LiNbIrAl (F-43m)
functional: HSE06
calculated band gap Eg: 0.69 eV

MnSn2O2Cl2 (C2/m), spins 120° spiral
functional: LDA+U
calculated band gap Eg: 1.57 eV

CrPt12Sn3 (P4/mmm), on the lattice of CrNi12Sn3
functional: r2SCAN
calculated band gap Eg: 0.00 eV

ordered SnS0.75Te0.25 (Cmmm)
functional: revM11
remark: doubtful
calculated band gap Eg: 3.22 eV

calcium ferrite-type CaAl2O4 (Pnma), at 12 GPa
functional: LC-ωPBE
calculated band gap Eg: 12.69 eV

Ag2Al2STe3 (P1), P1 order with 50% unlike pairs
functional: HSE06
calculated band gap Eg: 2.14 eV

Ba2Zn7Ge (P-4m2)
functional: optPBE-vdW
calculated band gap Eg: 0.00 eV

Y3Ni2Ag3 (P-62m), +2% biaxial strain in the (0001) plane
functional: HSE06
calculated band gap Eg: 0.00 eV

Sn6H18F2N2Pd (C2/m), at 1.5 GPa
functional: LDA
calculated band gap Eg: 1.74 eV

Na3VTe4 (I-43m)
functional: HSE06
calculated band gap Eg: 0.88 eV

Ga4Al4P5As3 (Pmm2), at 4 GPa
functional: HSE06
calculated band gap Eg: 2.02 eV

Sc2Ru4GaTl (P4/mmm)
functional: AM05
calculated band gap Eg: 0.00 eV

chromous sulfide (P6_3/mmc)
functional: PBEsol+DMFT
remark: not the ground state
calculated band gap Eg: 0.00 eV

Nb9AsO25 (P4/n), +1.5% uniaxial strain along [110]
functional: r2SCAN+rVV10
calculated band gap Eg: 2.68 eV

stannic fluoride (C2/c)
functional: HSE06+D3
calculated band gap Eg: 5.46 eV

Mn2B3 (Cmcm), no spin
functional: HSE06
calculated band gap Eg: 0.00 eV

KNp2Te6 (Immm), +1% biaxial strain in the (001) plane
functional: HSE06
calculated band gap Eg: 0.00 eV

HfTiV2N4 (Pmm2)
functional: TPSS
calculated band gap Eg: 0.00 eV

Co7Pd2 (P-62m)
functional: PBEsol
calculated band gap Eg: 0.00 eV

C22H12Se4 (P-1)
functional: r2SCAN+rVV10
calculated band gap Eg: 1.60 eV

α-cristobalite GeO2 (P41212), +0.8% biaxial strain in the (100) plane
functional: r2SCAN
calculated band gap Eg: 4.07 eV
experiment: unstrained GeO2 (rutile, P42/mnm): band gap 4.68 eV

La4PdAg3 (Pmm2), -1.5% biaxial strain in the (001) plane
functional: HSE06
calculated band gap Eg: 0.00 eV

MoRh (P4/mmm)
functional: OFR2
calculated band gap Eg: 0.00 eV
experiment: MoRh (phase not stated): band gap 0 eV (a metal, no gap)

L10 NiFe (P4/mmm), +2.25% shear strain between [100] and [001]
functional: PBEsol+DMFT
calculated band gap Eg: 0.00 eV